Simulation summary

According to r²SCAN, an O atom (bonded to 3 Ga; 3.49 Å from the defect) at an O vacancy holding one H (charge +1; as H on metal; the missing O was bonded to 3 Ga; nearest metals Ga at 1.6 Å, Ga at 2.8 Å, Ga at 3.0 Å, Ga at 3.1 Å and Ga at 3.3 Å) in non-crystalline Ga2O3 (remark: such values missed their lab check; a learned potential made the glass) has a ¹⁷O NMR quadrupolar coupling parameter C_Q of 4.60 MHz and a quadrupolar asymmetry of 0.26.